Computed values

compound  case  theory  remark  result
an adlayer of NH2 on Mo/N-terminated β-Mo2N(001)  1.08 nm² cell  r²SCAN+rVV10//rev-vdW-DF2  not checked against measurements  average formation energy per adsorbate at a coverage of 0.9 nm⁻², relative to gas-phase NH<sub>3</sub> and H<sub>2</sub> -1.12 eV; average formation energy per adsorbate at a coverage of 3.7 nm⁻², relative to gas-phase NH<sub>3</sub> and H<sub>2</sub> -1.14 eV; average formation energy per adsorbate at a coverage of 5.6 nm⁻², relative to gas-phase NH<sub>3</sub> and H<sub>2</sub> -1.14 eV; average formation energy per adsorbate at a coverage of 6.5 nm⁻², relative to gas-phase NH<sub>3</sub> and H<sub>2</sub> -1.11 eV; average formation energy per adsorbate at a coverage of 7.4 nm⁻², relative to gas-phase NH<sub>3</sub> and H<sub>2</sub> -1.09 eV; average formation energy per adsorbate at a coverage of 9.3 nm⁻², relative to gas-phase NH<sub>3</sub> and H<sub>2</sub> -0.97 eV
adsorbed CHC on the (0001) surface of ruthenium  1.02 nm² surface supercell  optB88-vdW//rev-vdW-DF2  -  average formation energy per adsorbate at a coverage of 1.0 nm⁻², relative to gas-phase CH<sub>4</sub> and H<sub>2</sub> 1.96 eV; average formation energy per adsorbate at a coverage of 2.9 nm⁻², relative to gas-phase CH<sub>4</sub> and H<sub>2</sub> 2.03 eV; average formation energy per adsorbate at a coverage of 3.9 nm⁻², relative to gas-phase CH<sub>4</sub> and H<sub>2</sub> 2.09 eV; average formation energy per adsorbate at a coverage of 4.9 nm⁻², relative to gas-phase CH<sub>4</sub> and H<sub>2</sub> 2.25 eV; average formation energy per adsorbate at a coverage of 5.9 nm⁻², relative to gas-phase CH<sub>4</sub> and H<sub>2</sub> 2.35 eV; average formation energy per adsorbate at a coverage of 6.9 nm⁻², relative to gas-phase CH<sub>4</sub> and H<sub>2</sub> 2.49 eV
tetragonal WSi<sub>2</sub>(112) slab with Si termination and a CHC adsorbate layer  1.24 nm² surface supercell  rev-vdW-DF2  not checked against measurements; the surface itself rearranges  average formation energy per adsorbate at a coverage of 0.8 nm⁻², relative to gas-phase CH<sub>4</sub> and H<sub>2</sub> 2.38 eV; average formation energy per adsorbate at a coverage of 1.6 nm⁻², relative to gas-phase CH<sub>4</sub> and H<sub>2</sub> 2.43 eV; average formation energy per adsorbate at a coverage of 4.8 nm⁻², relative to gas-phase CH<sub>4</sub> and H<sub>2</sub> 2.92 eV; average formation energy per adsorbate at a coverage of 6.4 nm⁻², relative to gas-phase CH<sub>4</sub> and H<sub>2</sub> 2.97 eV; average formation energy per adsorbate at a coverage of 8.0 nm⁻², relative to gas-phase CH<sub>4</sub> and H<sub>2</sub> 3.11 eV; average formation energy per adsorbate at a coverage of 8.8 nm⁻², relative to gas-phase CH<sub>4</sub> and H<sub>2</sub> 3.21 eV
layer of surface-bound SiH on (021)-oriented ZrSi<sub>2</sub> with silicon termination (unit cell with c < a < b)  0.92 nm² surface supercell  r²SCAN+rVV10//rev-vdW-DF2  not checked against measurements  average formation energy per adsorbate at a coverage of 1.1 nm⁻², relative to gas-phase SiH<sub>4</sub> and H<sub>2</sub> -0.87 eV; average formation energy per adsorbate at a coverage of 6.6 nm⁻², relative to gas-phase SiH<sub>4</sub> and H<sub>2</sub> -0.59 eV; average formation energy per adsorbate at a coverage of 8.7 nm⁻², relative to gas-phase SiH<sub>4</sub> and H<sub>2</sub> -0.44 eV; average formation energy per adsorbate at a coverage of 10.9 nm⁻², relative to gas-phase SiH<sub>4</sub> and H<sub>2</sub> -0.30 eV